DFT results

HINi(11-20) (No. 194), film thickness 11.1 Å / PBEsol / electronic density of states near the Fermi level (within about 0.2 eV) 0.647 states/eV per atom
hcp Co(0001), film thickness 7.9 Å / PBEsol / electronic density of states near the Fermi level (within about 0.2 eV) 0.820 states/eV per atom / spin polarization ratio near the Fermi energy -62.88 % / maximum atom-resolved spin moment 1.690 Bohr magnetons
AgCuNiSn, film, in (110) orientation,, approx. thickness 9 Å, In instead of the outermost Sn / PBEsol (remark: doubtful) / electronic density of states near the Fermi level (within about 0.2 eV) 0.533 states/eV per atom
IrSi<sub>2</sub>, film, in (111) orientation,, approx. thickness 10 Å, Ge instead of the outermost Si / BLYP / electronic density of states near the Fermi level (within about 0.2 eV) 0.522 states/eV per atom